Computed values

formula & space group & system & method & remark & formation energy per atom [eV per atom] & measured \\
\hline
rhombohedral Ta3W2C3Si2 & R3m & - & r²SCAN & doubtful: it includes the strain energy of another functional's geometry & -0.22 & - \\
monoclinic ordered Ba0.5Sr0.5Si2 & P2/m & - & r2SCAN+D3(BJ) & doubtful: it includes the strain energy of another functional's geometry & -0.43 & - \\
trigonal AlBNSb & P3m1 & - & LAK & - & -0.17 & - \\
tetragonal Ba5Ge3H & I4/mcm & - & PBE & - & -0.53 & - \\
B2 TiZn & Pm-3m & started as Pmma & PW91 & - & -0.19 & - \\
cubic Hf3GeO8 & Pm-3m & - & PBEsol & - & -2.90 & - \\
rhombohedral Mn2Ag4GaSi & R-3m & - & PET-OMat-S (machine-learned potential) & - & 0.17 & - \\
trigonal Cd3O2Se & P-3m1 & - & PBEsol & - & -0.74 & - \\
rock-salt CsCl & Fm-3m & - & r²SCAN & - & -2.23 & CsCl (B2, Pm-3m): formation enthalpy -432.9 kJ/mol, or -2.243 eV/atom (298 K) \\
In2SeS & P63mc & - & PET-MAD-S 1.6+D3(BJ) (machine-learned potential) & - & -0.71 & - \\
cubic Re3MoO12 & Im-3m & - & revPBE & doubtful: it includes the strain energy of another functional's geometry & -1.60 & - \\
tetragonal Li3Mn8O16 & P-4m2 & - & PBE+U & - & -1.99 & - \\
orthorhombic LaAlO3 & Imma & - & optB88-vdW & - & -3.67 & La2Al2O6 (R-3c): formation enthalpy -3588 kJ/mol (298 K) \\
orthorhombic SrTaNb2O6 & Amm2 & - & MACE-MPA-0 (machine-learned potential) & - & -2.39 & - \\
tetragonal Nb4IrCu3 & P4/mmm & - & MACE-MPA-0 (machine-learned potential) & - & -0.09 & - \\
tetragonal PbGeO2 & P4/nmm & - & rVV10 & - & -1.18 & - \\